Simulation summary

Within DFT (PBEsol), Pb4CdSnS6 in P2/m is found to have a heat of formation of -0.5 eV atom⁻¹.

Bi4S2SeTe3 in Imm2 was studied in hybrid DFT (HSE06) (remark: doubtful: it includes the strain energy of another functional's geometry), where its heat of formation equals 0.0 eV atom⁻¹.